diamond cubic Si [Fd-3m], Cd on Si's site, charge +1, spin 3/2, about Td symmetry, nucleus: Si with 3 Si at 2.33 Å and 1 Cd at 2.58 Å, 2.58 Å from the atom with the most spin, mean of 4 alike by PBEsol on HSE06 geometries -> net spin within the atom's Voronoi cell 0.218 electrons
4H-SiC [P63mc], Mn on Si's site, 4H polytype, charge 0, spin 3/2, on the hexagonal site of Si, about C3v symmetry, nucleus: Mn with 4 C at 1.96 to 2.00 Å, part of the defect and with the most spin by DD-PBE0 on HSE06 geometries (remark: may be spin-contaminated) -> net spin within the atom's Voronoi cell 3.134 electrons